When Pd2MnSn [Fm-3m] (double counting: fixed, kelvin: 600) is calculated with PBEsol+DMFT at 600 K with a fixed double counting, paramagnetic, the DMFT gap in the paramagnetic phase is 0.0 eV, the DMFT mass enhancement is 7.8, the DMFT electronic specific heat coefficient per formula unit is 89.6 mJ/(mol K²), the maximum persistent local moment μ_loc (one Cartesian component, paramagnetic DMFT) is 4.0 Bohr magnetons and the largest instantaneous local magnetic moment along one axis from DMFT is 4.05 Bohr magnetons.